First-principles data

r2SCAN+rVV10 gives monoclinic KLiZnO2 [#12] a magnetic moment per atom of 0.0 μ_B/atom.
DFT-r2SCAN gives triclinic Li3V4O12 [#1] a ρ_calc of 3.58 g/cc, a ΔE vs. competing phases of 104 meV atom⁻¹ and a cohesion energy of 5.38 eV/atom.
DFT-r2SCAN predicts that the (100) surface of In2Ga3As3S3 [Pmm2] has a surface formation energy of 0.6 J m-2.
r2SCAN+rVV10 predicts that In4AsP3 [I-42m] has a ρ_calc of 4.98 g/cc, a ΔE vs. competing phases of 2 meV atom⁻¹ and a cohesion energy of 3.39 eV/atom.